Calculations on an isolated sheet of ordered W0.5Mo0.5O3 with GGA-PBEsol yield a calculated energy band gap of 1.20 eV.
With GGA-PBEsol, we obtain for rhombohedral PbGeSeTe [R3m, No. 160] a calculated energy band gap of 0.40 eV.